Computed values

Formula; Symmetry; System; observed; Method; Remark; Result
Be2Hf; P6/mmm; -; -; r²SCAN; -; volume 13.1 Å³/atom
geikielite (MgTiO3); R-3; Cd substituting for Ti, 12.5% Cd; -; LDA; -; "net spin moment of the cell 2 μB; largest spin moment on one atom 0.391 μB"
AlIrMgZr; F-43m; point defect Ta_Zr, on 1 of 8 sublattice sites; -; r²SCAN; doubtful: the moment doesn't fit the electron count, so bands are partly filled on this k-mesh; "net spin moment of the cell 0.778 μB; largest spin moment on one atom 0.058 μB"
orthorhombic LaTiO3; Pnma; Zr substituting for Ti, 1 in 8; -; PBEsol; doubtful: the cells may be in different spin or electronic states, so their differences needn't come from the stated change; density of states within about 0.4 eV of the Fermi level 0.476 states/eV per atom
NbSbTa2; P4_2/mmc; neutral point defect V_Nb, 32-atom cell, chemical potentials of the pure elements; -; r²SCAN; -; formation energy 2.77 eV
sulphotsumoite (Bi3STe2); -; point defect Nb_Bi (next to 3 S), on 1 of 18 sublattice sites; -; PBEsol+DMFT; -; "largest lasting moment of a d shell in the paramagnet 1.491 μB; largest instantaneous moment of a d shell 2.139 μB"
MoIr2; Pnma; -; -; PBEsol; -; density of states within about 0.4 eV of the Fermi level 0.544 states/eV per atom
Ru5ScV4(110) slab; P4/mmm; t_film = 6.4 Å; -; HISS; -; density of states within about 0.2 eV of the Fermi level 0.483 states/eV per atom
ordered Mg0.5Zn0.5Se; Cm; neutral point defect V_Zn (site 3 of 3), 24-atom cell, chemical potentials of the pure elements; -; HSE06; doubtful: it includes the strain energy of another functional's geometry; formation energy 4.31 eV
Co3GaTi2(10-10) slab; P-3m1; t_film = 7.1 Å; -; r2SCAN+rVV10; doubtful; "density of states within about 0.2 eV of the Fermi level 0.518 states/eV per atom; spin polarisation near the Fermi level 33.34 %; largest spin moment on one atom 1.553 μB"
NaO; P6_3/mmc; -; Na2O2 (P-62m): formation enthalpy -504.6 kJ/mol, or -1.307 eV/atom (298 K); r2SCAN+D4; -; formation energy -1.21 eV/atom
Sc2W2C3; C2/m; -; -; r²SCAN; -; volume 12.9 Å³/atom
LiIO3; P63; (10-10) surface, 18.7 Å film; -; PBEsol; -; "mean distance to the nearest neighbour 1.864 Å; distance between the film's outermost nuclei 18.92 Å; shortest distance between two atoms 1.789 Å"
Ir7Al; Fm-3m; -; -; revTPSS; -; density of states within about 0.4 eV of the Fermi level 0.797 states/eV per atom
Cl6InK3; R-3; neutral point defect V_K (site 2 of 2), 30-atom cell, chemical potentials of the pure elements; -; MACE-MPA-0 (machine-learned potential); -; formation energy 3.87 eV
Cu8In6Sn6Bi3Sb; Pm; -; -; MACE-MPA-0 (machine-learned potential); -; volume 23.6 Å³/atom
BaO3Ti; C222_1; point defect Sr_Ba (site 1 of 2), on 1 of 6 sublattice sites; undoped BaO3Ti (tetragonal perovskite): band gap 3.2 eV (approximate value); HSE06; -; "calculated widest gap near the Fermi level 3.544 eV; calculated gap between filled and empty levels 3.544 eV"
Mg6AgAl; I4/mmm; (100) surface, 4.5 Å film; -; SG4; doubtful; work function 3.70 eV
Rh2Ru(001) slab; I4/mmm; t_film = 22.7 Å; -; r2SCAN+SOC; -; density of states within about 0.2 eV of the Fermi level 1.027 states/eV per atom
S5Se3Sn3Ti; Pm; point defect Sc_Ti, on 1 of 4 sublattice sites; -; r2SCAN+D3(BJ); -; "lattice constant a 6.433 Å; lattice constant b 3.685 Å; lattice constant c 11.79 Å; mean distance from the doped site to its 6 nearest neighbours 2.618 Å; change in volume per atom -0.652 %"
B2Mn2Zr; I4/mmm; neutral point defect V_Zr, 25-site supercell; -; r²SCAN; -; "mean outward shift of the defect site's first shell of neighbours 0.005 Å; largest shift of a host atom 0.063 Å"
AgCaS3Y; P2_1/m; -; -; r²SCAN; -; volume 22.3 Å³/atom
TlGeF2Br; P-1; neutral Tl vacancy, 30-atom cell; -; r²SCAN; -; "net spin moment of the cell 1 μB; largest spin moment on one atom 0.187 μB"
CaMgMo2O12Te2; P-4; -; -; r²SCAN; doubtful: it includes the strain energy of another functional's geometry; formation energy -2.12 eV/atom